DFT results

Compound  Symmetry  System  Functional  Result
CuWTa2  P4/mmm  (110) surface plane, 6.9 Å thick layer  r²SCAN+SOC  surface energy σ 2.69 J/m2
NbTi7N8  R-3m  -  PET-OMat-S (machine-learned potential)  enthalpy of formation -1.68 eV/atom
MnSrBaO4  I4mm  Fe_{Mn}, substitution level 1/4  r²SCAN  total magnetic moment per cell 1 μB; largest atomic spin magnetic moment 3.225 μB
Ag2Zr  I4/mmm  (100) surface plane, 5.3 Å thick layer  GGA-PBEsol  calculated Eg 0.00 eV